First-principles data

r2SCAN meta-GGA gives the Cu<sub>Ag</sub> (q = 0) defect in Ag<sub>2</sub>CuAl<sub>9</sub> (space group P-3) (pure-element reservoirs, 36-atom supercell) a defect formation energy of -0.39 eV.
HSE06+D3 predicts that a 2D slab of In<sub>3</sub>GaSe<sub>3</sub>S (space group Pmc2<sub>1</sub>) (2 layers thick) has a cleavage energy of 0.19 J/m2.
DFT (PBEsol) predicts that In<sub>5</sub>PAs<sub>4</sub> (space group Imm2) (remark: without LO-TO splitting) has a top optical phonon of 310 cm-1.
HISS gives a (001) film of Ir2NiGe4 (about 11 Å thick (on the ordered crystal's own axes), with Pt for the outermost Ir) a density of states within about 0.2 eV of the Fermi level of 0.283 states/eV per atom.
DFT (PBEsol) gives Rb2PdSSe (space group Imm2) (remark: without LO-TO splitting) a top optical phonon of 311 cm-1.
r2SCAN meta-GGA predicts that Rh3Ni (space group Pmmm) has a bulk modulus of 268 GPa.
DFT-LDA gives the O<sub>i</sub> (q = 0) defect in CaSnBr<sub>4</sub> (space group C2/m) (pure-element reservoirs, 36-atom supercell) a defect formation energy of -0.04 eV.
DFT (PBEsol) gives the S<sub>B</sub> defect in ThRh<sub>2</sub>B<sub>2</sub>C (space group I4/mmm) (1 of 10 replaced) a substitution energy of 1.08 eV.